Computed values

formula	space group	theory	absorption of a small sphere in water (400 to 700 nm) [μm²/μm³]	absorption of a small sphere in water (700 to 1350 nm) [μm²/μm³]
YCu4As2	P42/mnm	r2SCAN	13	6.2
Sn$_{4}$Y	Imma, no. 74	r2SCAN	10	2.1
Zn$_{4}$Pd$_{4}$Sc$_{3}$	Immm, no. 71	r2SCAN	22	4.1
Nb3Pd2Cu	P4/mmm	r2SCAN	15	3.4